FrZnAs in P-6m2, (11-20) surface, 4.2 Å film by DFT (r2SCAN) => conduction band minimum below the vacuum level 1.54 eV
B20 NiSi in P213, Pb substituting for Ni, 6.25% Pb by TM => mean density of states in a window of roughly ±0.4 eV centred on E_F 0.346 states/eV per atom
(110)-oriented CuGaRhTa surface in F-43m, 6.5 Å thick film by DFT (r2SCAN) => avg. NN distance r_NN 2.547 angstrom, geometric slab thickness excluding atomic radii 4.832 angstrom, shortest interatomic contact 2.478 angstrom
BaSn2Te3 in Pmc2_1 by hybrid DFT (HSE06) => atomic volume 35.9 A^3/atom
La2NaO6Ru in P2_1/c, sodium-site lithium, 1 out of 4 by DFT (r2SCAN) (remark: not the ground state) => lattice parameter along the a axis 5.590 angstrom, b 5.882 angstrom, length of lattice vector c 9.706 angstrom, average nearest-neighbor distance at the 6-coordinate dopant site 2.203 angstrom, volume change per atom -1.644 %
C2Cr2MoZr in P4mm by DFT (LDA) => mean density of states in a window of roughly ±0.4 eV centred on E_F 0.639 states/eV per atom
CaLa2O6Zr in R3, lanthanum-site cerium (site 2 of 2), 1 out of 6 by hybrid DFT (HSE06) => calculated energy of the lowest unoccupied state relative to the highest occupied state 3.557 eV, net spin magnetic moment per cell 1 μ_B, max. atomic spin moment m_s 0.975 μ_B
CoPd3Zn4 in P4/mmm by DFT-PBEsol => mean density of states in a window of roughly ±0.4 eV centred on E_F 0.445 states/eV per atom
Cu2CoGeO5 in C2/m by MS-PBEl => mean density of states in a window of roughly ±0.4 eV centred on E_F 0.247 states/eV per atom, spin polarisation of the electronic states near the Fermi level -71.21 %, max. atomic spin moment m_s 2.675 μ_B
BaF8Ra3 in Pm-3m by PET-MAD-S 1.6 (machine-learned potential) => bulk modulus K 54 GPa
CaMoO4 (calcium molybdenum oxide) in I4_1/amd, molybdenum-site niobium, 1 out of 6 by DFT (r2SCAN) => net spin magnetic moment per cell 1 μ_B, max. atomic spin moment m_s 0.218 μ_B
TaNb2Al9 in C2/m by PET-OMat-S (machine-learned potential) (remark: without LO-TO splitting) => ω_max(Γ) 350 cm⁻¹
F4MgMn in C2/c by vdW-DF2 => max. atomic spin moment m_s 4.568 μ_B
AsGa2N in R3m, neutral missing nitrogen atom, 28-atom supercell by DFT (r2SCAN) => average outward displacement of the defect's nearest neighbors -0.239 angstrom, maximum atomic displacement in the host lattice 1.620 angstrom
S4TeZr in C2/m, two-dimensional (2D) nanosheet, 2L by MS-B86bl => direction-averaged hole mass m_h (harmonic mean) 0.288 mₑ
CdMg3Te6Zn2 in Cm, neutral missing magnesium atom (site 1 of 3), 36-atom supercell by DFT (r2SCAN) => average outward displacement of the defect's nearest neighbors -0.157 angstrom, maximum atomic displacement in the host lattice 0.338 angstrom